Computed values

compound, theory, interface energy E_int [J/m²]
YIr2 contact on c-BN(110), DFT (r2SCAN), 3.92
ScSi on 6H-SiC(000-1), DFT (r2SCAN), 1.98
Nb3Sb contact on c-BN(001), DFT (r2SCAN), 3.78
ScB2 contact on In2AsP(110), DFT (r2SCAN), 0.69
La2Sn5 contact on α-Ga2O3(0001), DFT (r2SCAN), -1.98
Lu contact on AlSb(110), DFT (r2SCAN), -1.40
PdSn4 contact on SiGe(110), DFT (r2SCAN), 0.63
"HfSi on Si(111), with segregated Te", DFT (r2SCAN), 1.27